{"compound": "Al(111) covered by Ta₃AlC₂(0001)", "method": "r2SCAN+rVV10", "ideal work of separation (W_sep) [J m⁻²]": 3.85, "shortest interatomic distance across the interface [Å]": 2.67, "junction contact potential [eV]": 0.905}
{"compound": "rhombohedral GeTe(11-20) covered by SrSiO₃(11-1)", "method": "r2SCAN+rVV10", "ideal work of separation (W_sep) [J m⁻²]": 0.538, "shortest interatomic distance across the interface [Å]": 1.93, "interface dipole [eV]": -0.920}
{"compound": "anti-Ruddlesden–Popper Ca4As2O", "space_group": "I4/mmm", "method": "r2SCAN", "elastic shear modulus [GPa]": 46, "modulus of elasticity in tension [GPa]": 111}
{"compound": "Cmc21 MoP2(010) on Fm-3m TiN(100)", "method": "r2SCAN+rVV10", "ideal work of separation (W_sep) [J m⁻²]": 1.12, "shortest interatomic distance across the interface [Å]": 2.49, "junction contact potential [eV]": 2.11}
{"compound": "ScAlO₃(001) contacted by TiSi₂(010) (Cmcm)", "method": "r2SCAN+rVV10 with HSE06 band edges", "remark": "this method failed a lab check: a barrier's change between two metals on one substrate", "electron injection barrier [eV]": 2.93, "hole injection barrier [eV]": 3.61}
{"compound": "BN/ZrNCl heterobilayer", "method": "r2SCAN+rVV10 with HSE06 band edges", "conduction band offset ΔEc (positive if lower in the bottom layer) [eV]": 3.52}
{"compound": "WSe₂(0001) covered by CsS(011)", "method": "r2SCAN+rVV10", "ideal work of separation (W_sep) [J m⁻²]": 0.242, "shortest interatomic distance across the interface [Å]": 3.60, "interface dipole [eV]": -1.03}
{"compound": "NiTe₂/monolayer phosphorene junction", "method": "r2SCAN+rVV10 with HSE06 band edges", "remark": "this method failed a lab check: a barrier's change between two contacts, against spectra", "electron injection barrier [eV]": 0.723, "hole injection barrier [eV]": 0.794}
{"compound": "Os(0001) covered by tetragonal MoO₂(101)", "method": "r2SCAN+rVV10", "ideal work of separation (W_sep) [J m⁻²]": 3.70, "shortest interatomic distance across the interface [Å]": 2.04}
{"compound": "CuGaS₂(101) covered by cubic CsPbBr₃(110)", "method": "r2SCAN+rVV10", "ideal work of separation (W_sep) [J m⁻²]": 0.501, "shortest interatomic distance across the interface [Å]": 2.42, "interface dipole [eV]": -0.752}
{"compound": "monoclinic HfZrO₄(001) [ferroelectric hafnia (100)] covered by ferroelectric orthorhombic ZrO₂(100)", "method": "r2SCAN+rVV10", "ideal work of separation (W_sep) [J m⁻²]": 3.73, "shortest interatomic distance across the interface [Å]": 2.13, "interface dipole [eV]": -0.138}
{"compound": "BaSO₄(100) (baryte structure)–Ru(0001) interface", "method": "r2SCAN+rVV10", "interfacial spacing d [Å]": 2.18}
{"compound": "Im-3m Ta(110) on F-43m AlAs(110)", "method": "r2SCAN+rVV10 with HSE06 band edges", "remark": "this method failed a lab check: a barrier's change between two metals on one substrate", "electron injection barrier [eV]": 0.726, "hole injection barrier [eV]": 1.25}
{"compound": "Ge3 Hf3 Ta2(10-10) slab", "space_group": "P6₃/mcm, #193", "method": "r2SCAN+rVV10", "work function φ [eV]": 4.8}
{"compound": "LaScO₃(100) (orthorhombic perovskite structure)–Ru(0001) interface", "method": "r2SCAN+rVV10 with HSE06 band edges", "electron injection barrier [eV]": 2.43}
{"compound": "CaTe(100) covered by Au(100)", "method": "r2SCAN+rVV10", "remark": "this method failed a lab check: work of separation", "ideal work of separation (W_sep) [J m⁻²]": 1.06}